{"compound": "Co6Al", "space_group": "R-3", "method": "DFT (r2SCAN)", "density of states N(E) averaged over approximately E_F ± 0.2 eV [states/eV per atom]": 0.970, "spin polarization P close to the Fermi level [%]": -69.63, "largest local magnetic moment (spin contribution) [Bohr magnetons]": 1.903}
{"compound": "PbZn5S5Se", "space_group": "P3m1", "system": "on the lattice of HgZn5S5Se", "method": "hybrid DFT (HSE06)", "conduction-band effective mass [mₑ]": 1.00}
{"compound": "Pt-Ga compound PtGa", "space_group": "No. 221", "system": "at the lattice parameters of PtAl", "method": "hybrid DFT (HSE06)", "calculated bandgap [eV]": 0.0, "experiment": "unstrained PtGa (B20, P213): band gap = 0 eV (a metal, no gap)"}
{"compound": "tungsten niobium sulfide (WNb₂S₆)", "space_group": "No. 187", "system": "pressure: 0.5 GPa", "method": "GFN1-xTB (tight binding)", "remark": "doubtful: it relaxed to a cell whose proportions differ from the given one's by over 8%", "volume [Å³ per atom]": 17}
{"compound": "Hf-Mn-Ni compound HfMn₂Ni₉", "space_group": "No. 123", "system": "ε = +1.5% along [100], all other strain components zero", "method": "DFT (r2SCAN)", "mean nearest-neighbor separation [angstrom]": 2.515, "shortest center-to-vertex distance in the Hf coordination polyhedron [angstrom]": 2.573, "maximum distance from Hf to its first-shell neighbors [angstrom]": 2.635}
{"compound": "La₂LuNiAl₃Ge₂", "space_group": "No. 38", "system": "+2% [010] uniaxial strain", "method": "DFT (r2SCAN)", "density of states N(E) averaged over approximately E_F ± 0.2 eV [states/eV per atom]": 0.462, "energy difference ΔE with respect to the unstrained lattice [meV atom⁻¹]": 0.923, "axial stress under uniaxial loading (tensile positive) [GPa]": 0.903}
{"compound": "Al₃B₅N₈", "space_group": "No. 187", "system": "pressure: 4 GPa", "method": "r²SCAN+D3(BJ)", "volume [Å³ per atom]": 10}
{"compound": "HfZrCo₂Ni₂Zn₂", "space_group": "No. 115", "method": "hybrid DFT (HSE06)", "remark": "doubtful: it includes the strain energy of another functional's geometry", "enthalpy of formation [eV per atom]": -0.2}
{"compound": "TiNi7", "space_group": "P-6m2", "method": "hybrid DFT (HSE06)", "remark": "doubtful", "volume [Å³ per atom]": 11}
{"compound": "Nb5C4N", "space_group": "R-3m", "system": "at 5 GPa", "method": "hybrid DFT (HSE06)", "calculated bandgap [eV]": 0.0}
{"compound": "NbMoSnC", "space_group": "P-3m1", "method": "PET-OMAD-S (machine-learned potential)", "lowest q = 0 optical phonon frequency ν_opt (minus sign if imaginary) [cm^-1]": 65.62}
{"compound": "AlCoF6", "space_group": "R-3", "method": "DFT (r2SCAN)", "density ρ [g/cm^3]": 3.725, "mean nearest-neighbor separation [angstrom]": 1.817, "a [angstrom]": 4.895, "unit-cell parameter c [angstrom]": 12.88, "average Al-site bond length (6 nearest neighbors) [angstrom]": 1.804}